Calculations on NaLiRaSnSe4 (space group I-4) (-1.6% biaxial strain in the (001) plane) with r2SCAN meta-GGA yield a median energy of the optical transitions of 5.796 eV, an energy relative to the unstrained cell of 3.032 meV/atom and a mean in-plane stress, positive in tension of -1.063 GPa.

Calculations on orthorhombic Mg₂AsN₃ (space group No. 36) (strained +3.38% in shear between [100] and [001]) with HLE17 yield a median energy of the optical transitions of 8.582 eV.

Calculations on stannite CZGeS (space group No. 121) (+3% strain applied along the [001] axis) with N12 yield a median energy of the optical transitions of 5.113 eV, an energy relative to the unstrained cell of 3.068 meV/atom and a uniaxial stress, positive in tension of 1.994 GPa.

With DFT (PBEsol), we obtain for cubic perovskite lead(II) zirconate a median energy of the optical transitions of 5.685 eV.